Simulation summary

At the GGA-PBEsol level, P<sub>Te</sub> in a sheet of BiSbSe<sub>2</sub>Te (1 in every 7 substituted) shows a substitution energy E<sub>sub</sub> of 1.24 eV.

According to GGA-PBE, Mo<sub>Ta</sub> in Ta<sub>2</sub>Nb<sub>3</sub>N<sub>5</sub> in P-6m2 (1 in every 8 substituted) has a substitution energy E<sub>sub</sub> of 1.30 eV.

At the PET-OMat-S (machine-learned potential) level, Bi<sub>W</sub> in WMoSe<sub>3</sub>Te in P3m1 (1 in every 4 substituted) (remark: doubtful: it includes the strain energy of another functional's geometry) shows a substitution energy E<sub>sub</sub> of 3.53 eV.

At the r²SCAN+D4 level, N substituting for O (site 1 of 3) in ZnSe2O5 in Pbcn (1 in 20) shows a substitution energy E<sub>sub</sub> of 4.04 eV.